Simulation summary

According to transition-state theory on rev-vdW-DF2//r²SCAN+rVV10 (no better than guessing on published processes), the initial uptake of tetrakis(ethylmethylamido)hafnium with no inhibitor on amorphous Si₃N₄ (4.3 NH₂ and 4.3 NH per nm²) relative to amorphous SiO₂ (4.1 OH per nm²) (precursor at 10 Pa) (remark: this method missed its lab check on sticking probabilities; first steps on ideal surfaces, not a film's selectivity; one patch of a glass that a learned potential made; the slab has a lower form; this approach missed its lab check on selectivity; uptake on SiO2 may be too high) has a log10[uptake rate on Si₃N₄ / uptake rate on SiO₂] at 150 °C of -2.2, a log10[uptake rate on Si₃N₄ / uptake rate on SiO₂] at 250 °C of -3.5 and a log10[uptake rate on Si₃N₄ / uptake rate on SiO₂] at 350 °C of -4.3.